At the r2SCAN meta-GGA level, GdGaO3 (gadolinium orthogallate) in Pnma shows a total magnetic moment per atom of 0.00 μ_B/atom.

At the r2SCAN meta-GGA level, Mn1 Ni2 in I41/amd (remark: the magnetic order is undecided) shows a total magnetic moment per atom of 1.63 μ_B/atom.